Calculated properties

formula; symmetry; theory; electron effective mass [m_0]
AgIn2AlF6; Fm-3m; HISS; 0.51